Simulation summary

| compound | symmetry | theory | density [g cm⁻³] | signed distance to the hull of all other phases (positive above) [meV atom⁻¹] | E_coh [eV/atom] | Fermi-level density of states [per eV per atom] |
|---|---|---|---|---|---|---|
| Fe3Co2Si3 | No. 193 | PBE | 6.82 | 43 | 5.22 | 0.70 |
| LiLuIn2 | No. 225 | r2SCAN | 7.57 | 16 | 3.10 | 0.25 |